Calculations on Cd3ZnS4 (space group P-43m) with DFT-r2SCAN yield a net spin moment of 0.00 μB per atom. Calculations on Rb2CuBr6 (space group C2/c) with DFT-r2SCAN yield a calculated E_g^dir of 0.85 eV. With DFT-r2SCAN, we obtain for Hf6SnBAs (space group P-6) a volume per atom of 18.9 Å³/atom. With r2SCAN+U, we obtain for NiTcF6 (space group R-3) a volume per atom of 12.4 Å³/atom. With DFT-PBE, we obtain for CuInBr4 (space group I-4) a crystal density of 3.76 g/cc, an energy above the convex hull of competing phases of -12 meV per atom and a cohesive energy of 2.54 eV per atom. Calculations on Sc2Pt3Ga (space group P-3m1) with DFT-r2SCAN yield a net spin moment of 0.00 μB per atom. Calculations on KNiPd4As3 (space group Cmcm) with DFT-r2SCAN yield a net spin moment of 0.00 μB per atom. Calculations on Na2SnSiS4 (space group I-42m) with DFT-r2SCAN yield a net spin moment of 0.00 μB per atom. With DFT-HSE06, we obtain for La3YTe6 (space group R-3c) a calculated E_g^dir of 1.51 eV. Calculations on Pd5Sn3 (space group Cmcm) with DFT-PBE yield a formation energy from the elements of -0.52 eV per atom. Calculations on KMn2F6 (space group Fm-3m) with DFT-r2SCAN yield a crystal density of 3.40 g/cc, an energy above the convex hull of competing phases of -1 meV per atom, a cohesive energy of 4.37 eV per atom and a DOS at E_F of 0.14 per eV per atom. With DFT-HSE06, we obtain for RbGe2Br5 (space group Ama2) a calculated electronic band gap of 2.96 eV. With DFT-r2SCAN, we obtain for NdMn6GaGe5 (space group Amm2) (remark: 4f moments left out) a max. atomic moment of 3.50 μ_B, a J_s of 0.00 T, an abs(P(E_F)) of 0.0 % and an energy advantage of parallel spin alignment over the best alternative arrangement of -66 meV per magnetic atom. With DFT-PBE, we obtain for Sc2Ir3Sn3 (space group P63/mcm) a crystal density of 10.77 g/cc, an energy above the convex hull of competing phases of 102 meV per atom, a cohesive energy of 5.51 eV per atom and a DOS at E_F of 0.58 per eV per atom. With r2SCAN+rVV10, we obtain for tin(II) bromide (space group Pnma) a crystal density of 4.69 g/cc, an energy above the convex hull of competing phases of 24 meV per atom and a cohesive energy of 2.95 eV per atom. As measured, it has a density of 4.92 g/cm³ and a cohesive energy of 193 kcal/mol (298 K). With r2SCAN+rVV10, we obtain for Ac2NiPdO6 (space group P21/c) a crystal density of 9.46 g/cc, an energy above the convex hull of competing phases of -26 meV per atom and a cohesive energy of 5.83 eV per atom.